DFT results

tetragonal GeO₂ (100)/monoclinic ZrO₂ (110) by r2SCAN+rVV10 with HSE06 band edges -> VBM of GeO₂ relative to ZrO₂ -0.735 eV, CBM of GeO₂ relative to ZrO₂ -2.19 eV
TiSe₂ (0001) on a Na₂Te (111) substrate by r2SCAN+rVV10 with HSE06 band edges (remark: this method failed a lab check: a barrier's change between two metals on one substrate) -> Schottky barrier Φn 2.56 eV, Schottky barrier Φp 0.162 eV
Bi₂Se₃O₁₀ (100)/ferroelectric orthorhombic ZrO₂ (110) by r2SCAN+rVV10 with HSE06 band edges -> VBM of Bi₂Se₃O₁₀ relative to ZrO₂ -1.16 eV, CBM of Bi₂Se₃O₁₀ relative to ZrO₂ -1.97 eV
Cr (110)/YAlO₃ (100) interface by r2SCAN+rVV10 (remark: this method failed a lab check: a work of adhesion's change between two substrates) -> interfacial cleavage energy 2.09 J/m2, adhesion energy Wad (capped at twice the metal's surface energy) 2.09 J/m2, angle of contact 110 °
Hf3NbN (space group Pm-3m) by r²SCAN -> computed Eg 0.00 eV
Ru (0001)/MgWO₄ (010) interface by r2SCAN+rVV10 -> vertical distance across the interface 2.04 Å
α-W (110) on a ZnTe (110) substrate by r2SCAN+rVV10 with HSE06 band edges (remark: this method failed a lab check: a barrier's change between two metals on one substrate) -> Schottky barrier Φn 0.573 eV, Schottky barrier Φp 1.46 eV
film of SnS₂ (0001) on Te₂O₅ (001), fit 2 by r2SCAN+rVV10 -> work of separation (WoS) 0.188 J/m2, smallest cross-interface atomic separation 2.84 Å, interface dipole 0.00447 eV
Fd-3m MgSc2S4(110) on Fd-3m Si(110) by r2SCAN+rVV10 with HSE06 band edges -> VBM of MgSc₂S₄ relative to Si -1.87 eV, CBM of MgSc₂S₄ relative to Si -0.377 eV
film of Co₂Si (001) on NbB₂ (101̄1) by r2SCAN+rVV10 -> work of separation (WoS) 3.79 J/m2, smallest cross-interface atomic separation 1.96 Å, Φ(Co₂Si) − Φ(NbB₂) 0.243 eV
film of LiF (100) on hexagonal CdS (101̄0) by r2SCAN+rVV10 -> work of separation (WoS) 0.255 J/m2, smallest cross-interface atomic separation 2.43 Å, interface dipole -1.09 eV
Re on amorphous Al2O3 by r²SCAN (remark: a learned potential made the glass; this method failed a lab check: effective work function on HfO₂) -> effective work function (EWF) 4.35 eV
P4/mmm MnPt(101) on Pna21 ZnSiN2(010) by r2SCAN+rVV10 with HSE06 band edges (remark: this method failed a lab check: a barrier's change between two metals on one substrate) -> Schottky barrier Φn 2.51 eV, Schottky barrier Φp 2.37 eV
film of Ac (111) on BAs (111)B by r2SCAN+rVV10 (remark: this method failed a lab check: work of separation) -> work of separation (WoS) 2.61 J/m2
film of BP (110) on LaTaO₄ (100) by r2SCAN+rVV10 -> work of separation (WoS) 0.764 J/m2, smallest cross-interface atomic separation 1.46 Å, interface dipole 1.89 eV
RbLuSe₂ (101̄1)/ZnO (101̄0) by r2SCAN+rVV10 with HSE06 band edges -> VBM of RbLuSe₂ relative to ZnO 1.13 eV, CBM of RbLuSe₂ relative to ZnO 1.26 eV